{"compound": "Sn2SSe3", "space_group": "P2/m", "method": "r2SCAN+D3(BJ)", "lattice parameter along the a axis [Å]": 6.549, "cell length b [Å]": 3.786, "unit-cell edge length c [Å]": 12.34, "conventional-cell β [deg]": 90.04}
{"compound": "Ta2O5(010) slab", "space_group": "Cmmm, #65", "system": "6.6 Å thick film", "method": "DFT (PBEsol)", "ionization energy [eV]": 5.68}
{"compound": "Cr8CN3", "space_group": "C222, #21", "method": "SCAN", "remark": "doubtful: it includes the strain energy of another functional's geometry", "formation energy per atom [eV atom⁻¹]": -0.20}
{"compound": "B20 RhGe", "system": "As_Ge, substituted fraction x = 1/16", "method": "rev-vdW-DF2", "electronic DOS in a window of about ±0.4 eV centered on the Fermi energy [states/eV per atom]": 0.298}
{"compound": "B2Al2AsPSb2", "space_group": "R3m, #160", "method": "DFT (LDA)", "effective mass of electrons [m_e]": 0.31}
{"compound": "Nb2W2S4Te3Se", "system": "sheet", "method": "MACE-MPA-0 (machine-learned potential)", "mixing energy relative to isostructural NbWS2Se2 and NbWS2Te2 sheets [meV per atom]": 1.043}
{"compound": "GeTiO4", "space_group": "P312", "method": "SevenNet-0 (machine-learned potential)", "mean atomic volume [Å³ per atom]": 22.1}
{"compound": "NiCu2Al3", "space_group": "P2/m, #10", "system": "Fe_Ni, substituted fraction x = 1/4", "method": "DFT (PBE)", "lattice parameter along the a axis [Å]": 5.114, "cell length b [Å]": 4.167, "unit-cell edge length c [Å]": 7.219, "average distance from the impurity site to the 8 nearest atoms [Å]": 2.522, "atomic volume change ΔΩ/Ω0 [%]": -0.195}